Computed values

| Crystal | Space group | Method | Remark | Result |
|---|---|---|---|---|
| F-43m GaAs(100) on P-3m1 Ba3MgNb2O9(01-11), fit 3 | - | r²SCAN+rVV10 with HSE06 band edges | - | valence offset (film less substrate) 2.99 eV; conduction offset (film less substrate) 0.0411 eV |
| film of hexagonal AlN (10-10) on orthorhombic OsSb2 (110), lattice match 3 | - | r²SCAN+rVV10 | - | work of separation 1.02 J/m²; shortest distance across 2.19 Å; interface dipole -0.0393 eV |
| cubic NaCl (100) grown on orthorhombic FeP2 (101) | - | r²SCAN+rVV10 with HSE06 band edges | - | valence offset (film less substrate) -2.52 eV; conduction offset (film less substrate) 2.55 eV |
| orthorhombic LaGaO3 (001) grown on tetragonal CuAlS2 (110) | - | r²SCAN+rVV10 with HSE06 band edges | - | valence offset (film less substrate) -2.37 eV; conduction offset (film less substrate) -0.000349 eV |
| P63mc MoN(10-10) on P63/mcm Zr5Al3C(10-10) | - | r²SCAN+rVV10 | - | work of separation 3.81 J/m²; shortest distance across 1.82 Å; contact potential 0.105 eV |
| tetragonal Ti2N (210) deposited on hexagonal AlN (0001)A, lattice match 2 | - | r²SCAN+rVV10 with HSE06 band edges | this method failed a lab check: a barrier's change between two metals on one substrate | electron barrier 2.41 eV; hole barrier 3.23 eV |
| P-6m2 GaSe(0001) on P-3m1 Tm2O2S(0001) | - | r²SCAN+rVV10 with HSE06 band edges | 4f levels left out | valence offset (film less substrate) 0.0211 eV; conduction offset (film less substrate) -2.33 eV |
| P63mc CdBr2(0001) [4H polytype] on Fm-3m ThO2(111) | - | r²SCAN+rVV10 with HSE06 band edges | - | valence offset (film less substrate) -1.31 eV; conduction offset (film less substrate) -3.45 eV |
| Ga0.8125In0.1875As/Al0.625In0.375P heterojunction grown on GaAs(001) | - | HSE06 + SOC | - | electron barrier from the first layer into the second 0.226 eV; hole barrier from the first layer into the second 0.881 eV; theoretical first layer's gap 1.03 eV; theoretical second layer's gap 2.14 eV |
| Fm-3m K2SiF6(111) on C2/c Nb2O5(100) | - | r²SCAN+rVV10 | - | work of separation 0.367 J/m²; shortest distance across 2.57 Å; interface dipole -0.956 eV |
| film of cubic RhSi (111) on hexagonal ZnO (0001)A | - | r²SCAN+rVV10 | - | shortest distance across 1.69 Å; interface dipole 1.58 eV |
| film of cubic Au (100) on monoclinic ZrO2 (110) | - | r²SCAN+rVV10 | this method failed a lab check: work of separation | work of separation 0.984 J/m² |
| film of hexagonal BaNiO3 (11-20) on cubic CdTe (110) | - | r²SCAN+rVV10 | - | work of separation 0.484 J/m²; shortest distance across 1.99 Å; interface dipole 0.320 eV |
| film of orthorhombic TaNi3 (001) on cubic K2Te (111) | - | r²SCAN+rVV10 | this method failed a lab check: work of separation | work of separation 0.836 J/m² |
| PbPt on amorphous Al2O3 | - | r²SCAN with HSE06 band edges | a learned potential made the glass; doubtful | hole barrier 4.33 eV |
| cubic Al2Sc6O | Fm-3m | r2SCAN | - | shear modulus 44 GPa; Young's modulus 112 GPa |